Calculated properties

* Ag2WBr6 (space group R-3), +1.5% biaxial strain in the (0001) plane, other dimensions held: rev-vdW-DF2 optical reflectance for 589 nm light 13.33 %, optical constant n at 589 nm 2.030, optical constant k at λ = 589 nm 0.434, optical constant n at 193 nm 2.163, optical constant k at λ = 193 nm 1.225
* Sn2CrHf6 (space group #189), biaxially strained by +3.6% in the (10-10) plane: PBEsol optical reflectance for 589 nm light 51.41 %, optical constant n at 589 nm 3.462, optical constant n at 193 nm 1.697, optical constant k at λ = 193 nm 2.345
* Zr2SSeTe2 (space group Pmm2): r2SCAN optical reflectance for 589 nm light 36.77 %, optical constant n at 589 nm 3.452, optical constant k at λ = 589 nm 1.420, optical constant n at 193 nm 1.662, optical constant k at λ = 193 nm 1.464
* D022 NbAl3 (space group I4/mmm): TM optical reflectance for 589 nm light 53.11 %, optical constant n at 589 nm 4.674, optical constant k at λ = 589 nm 2.771, optical constant n at 193 nm 1.294, optical constant k at λ = 193 nm 3.265
* CdPdCs2Br6 (space group #139): HSE06 (remark: doubtful: two programs disagree under PBEsol) optical reflectance for 589 nm light 13.33 %
* GaFe4Ti3 (space group #123), biaxially strained by +4.5% in the (001) plane: TM optical reflectance for 589 nm light 57.83 %, optical constant n at 589 nm 4.721, optical constant k at λ = 589 nm 3.471, optical constant n at 193 nm 1.200, optical constant k at λ = 193 nm 2.215
* Ga2HgCoSr (space group #123): PBEsol optical reflectance for 589 nm light 56.26 %, optical constant n at 589 nm 4.017, optical constant k at λ = 589 nm 3.401, optical constant n at 193 nm 0.921, optical constant k at λ = 193 nm 1.867
* In2AgBa2O6 (space group #12): PBEsol optical reflectance for 589 nm light 15.91 %, optical constant n at 589 nm 2.315, optical constant k at λ = 589 nm 0.151, optical constant n at 193 nm 1.906, optical constant k at λ = 193 nm 0.796
* Sn2Ag3Sb (space group #123), at the lattice parameters of Cu3Sn2Sb: PBEsol optical reflectance for 589 nm light 76.23 %, optical constant k at λ = 589 nm 5.145, optical constant n at 193 nm 0.879, optical constant k at λ = 193 nm 1.985
* CSe (space group Pnma), at 0.5 GPa: SCAN0 (remark: doubtful: the result may owe much to the strain of another method's geometry) optical reflectance for 589 nm light 11.97 %, optical constant n at 589 nm 2.058, optical constant n at 193 nm 2.760, optical constant k at λ = 193 nm 1.075
* BaLuCuFeO5 (space group P4mm): PBEsol (remark: not the ground state) optical reflectance for 589 nm light 17.08 %, optical constant n at 589 nm 2.021, optical constant n at 193 nm 2.167, optical constant k at λ = 193 nm 0.902
* Ge4SSeTe2 (space group #121): r2SCAN optical reflectance for 589 nm light 43.74 %, optical constant n at 589 nm 2.918, optical constant k at λ = 589 nm 2.323, optical constant n at 193 nm 1.130, optical constant k at λ = 193 nm 2.041
* Ag5HfMg4 (space group #123): PBEsol optical reflectance for 589 nm light 69.88 %, optical constant n at 589 nm 1.990, optical constant k at λ = 589 nm 4.182, optical constant n at 193 nm 0.858, optical constant k at λ = 193 nm 1.427
* ZnIr3Re2 (space group #123): PBEsol optical reflectance for 589 nm light 62.97 %, optical constant n at 589 nm 4.170, optical constant k at λ = 589 nm 4.279, optical constant n at 193 nm 1.414, optical constant k at λ = 193 nm 2.580
* InGaSbAs (space group #25): PBEsol optical reflectance for 589 nm light 40.30 %, optical constant n at 589 nm 3.836, optical constant k at λ = 589 nm 1.521, optical constant n at 193 nm 0.809, optical constant k at λ = 193 nm 2.218
* Pt5Ag (space group Cmmm): PBEsol optical reflectance for 589 nm light 72.64 %, optical constant n at 589 nm 1.966, optical constant k at λ = 589 nm 4.466, optical constant n at 193 nm 1.449, optical constant k at λ = 193 nm 1.324